First-principles data

Within r2SCAN meta-GGA, Lu2OSeF2 (R-3m) ((11-20) biaxial strain, ε∥ = +2%, ε⊥ = 0) is found to have a lowest zone-center optical phonon frequency (negative if imaginary) of 46.93 1/cm, a one-third of the trace of the high-frequency dielectric tensor of 4.604 and a n_avg (long-wavelength limit, mean over directions) of 2.146.
Within r2SCAN meta-GGA, Na2Cu2SnTe4 (C2/m) is found to have a lowest zone-center optical phonon frequency (negative if imaginary) of 32.91 1/cm.
ordered Si0.125Ge0.875 (P-4m2) (-3% [110] uniaxial strain) was studied in DFT (PBEsol), where its lowest zone-center optical phonon frequency (negative if imaginary) equals 66.13 1/cm.
Within DFT-LDA, Cu2GaPSe4 (I-42m) is found to have a lowest zone-center optical phonon frequency (negative if imaginary) of 56.42 1/cm.
Within r2SCAN meta-GGA, Ta2WCo (Fm-3m) is found to have a lowest zone-center optical phonon frequency (negative if imaginary) of 152.5 1/cm.
AgZr3 (I4/mmm) (at the lattice parameters of MgZr3) was studied in HISS, where its lowest zone-center optical phonon frequency (negative if imaginary) equals 67.28 1/cm.
Ba2Sr2P2O (I4/mmm) (biaxially strained by +2% in the (001) plane) was studied in r2SCAN meta-GGA, where its lowest zone-center optical phonon frequency (negative if imaginary) equals 44.73 1/cm.
CaZnSn (P63mc) (at 0.5 GPa) was studied in PET-MAD-S 1.6 (machine-learned potential), where its lowest zone-center optical phonon frequency (negative if imaginary) equals 89.19 1/cm.
Within HSE03, Hf4N (Pm-3m) (-2.25% [001] uniaxial strain, lateral dimensions fixed) is found to have a lowest zone-center optical phonon frequency (negative if imaginary) of 96.35 1/cm.
In2S2Te (Immm) was studied in DFT (PBEsol), where its lowest zone-center optical phonon frequency (negative if imaginary) equals -38.74 1/cm.
Within SevenNet-l3i5 (machine-learned potential), wurtzite-stannite Cu2CdSiSe4 (+2% [010] uniaxial strain) is found to have a lowest zone-center optical phonon frequency (negative if imaginary) of 39.87 1/cm.
Within PET-OMAD-S (machine-learned potential), ordered GaP0.25As0.5Sb0.25 (R3m) is found to have a lowest zone-center optical phonon frequency (negative if imaginary) of 41.47 1/cm.